First-principles data

When Ba2AuNiSb2 (space group P-6m2, hexagonal) is calculated with PBEsol (remark: without LO-TO splitting), the highest zone-center phonon frequency is 180 cm-1.